## AlB2N3 (I-4m2), (001)-plane biaxial strain: +1.6%
DFT (PBEsol) results
unit-cell parameter a: 2.750 Å
lattice constant c: 11.81 Å
ρ: 3.369 g/cc
average nearest-neighbour interatomic distance: 1.659 Å
shortest bond length from B to its first coordination sphere: 1.622 Å
maximum first-shell bond length around boron: 1.631 Å

## intermetallic AgGa (P-6m2)
DFT (PBEsol) results
bulk resistivity at room temperature: 9.7 μΩ·cm

## HgZn2S3 (mercury zinc sulfide) (P3m1)
DFT (LDA) results
theoretical band gap E_g: 0.60 eV

## zinc-blende ZnS, (001)-plane biaxial strain: +1.5%
DFT (PBEsol) results
remark: doubtful
direction-averaged in-plane stress σ_ip (positive for tension): 1.111 GPa

## Nb2AsP (P-6m2)
PET-MAD-S 1.6 (machine-learned potential) results
stiffness matrix element C44: 162.0 GPa
ν_VRH: 0.225
longitudinal wave velocity of the polycrystalline aggregate: 6.532 km s⁻¹
transverse sound velocity v_t of the polycrystalline aggregate: 3.890 km s⁻¹
Debye temperature from elastic constants: 501.5 K

## γ-titanium monoaluminide
DFT (PBEsol) results
basal-plane ρλ: 8.088 10⁻¹⁶ Ω m²
ρλ product along [001]: 10.15 10⁻¹⁶ Ω m²

## HfTaNb2N4 (P-6m2)
PET-MAD-S 1.6 (machine-learned potential) results
frequency of the lowest Γ-point optical mode (negative values denote imaginary frequencies): 90.62 cm^-1

## WGeSi (I4mm)
DFT (PBEsol) results
frequency of the lowest Γ-point optical mode (negative values denote imaginary frequencies): 186.1 cm^-1
phonon-limited basal-plane resistivity at 300 K: 18.95 μΩ·cm
c-axis resistivity due to electron-phonon scattering at 300 K: 11.13 μΩ·cm
λ_ep: 0.109
electron mean free path (EMFP) at 300 K: 28.72 nm

## AlBNAs (R3m)
DFT (PBEsol) results
arithmetic mean of the Voigt and Reuss shear moduli: 102.3 GPa
Young's modulus (Voigt–Reuss–Hill average): 250.8 GPa
stiffness matrix element C11: 335.0 GPa
stiffness matrix element C12: 73.07 GPa
stiffness matrix element C13: 52.28 GPa

## NaNCO (R3m)
SCAN results
average electron effective mass: 0.62 m₀

## ordered Al0.25Ga0.75Sb (P-43m)
DFT (PBEsol) results
arithmetic mean of the Voigt and Reuss shear moduli: 30.60 GPa
Young's modulus (Voigt–Reuss–Hill average): 76.96 GPa
maximum zone-centre vibrational frequency of the computational cell: 313.7 cm^-1
mixing energy relative to GaSb and AlSb in the F-43m structure: 3.153 meV per atom
ν_VRH: 0.257
Vickers hardness (empirical model): 4.621 GPa

## AlB2-type hafnium diboride (P6/mmm), under 2.5 GPa pressure
DFT (PBEsol) results
unit-cell parameter a: 3.119 Å
lattice constant c: 3.433 Å
ρ: 11.49 g/cc
average nearest-neighbour interatomic distance: 2.030 Å
shortest bond length from Hf to its first coordination sphere: 2.488 Å
maximum first-shell bond length around hafnium: 2.488 Å
measured: HfB2 (P6/mmm) at ambient pressure: density 11.19 g/cm³; HfB2 (ZrB2 type, hexagonal, P6/mmm) at ambient pressure: a = 3.141, c = 3.47 Å (X-ray diffraction)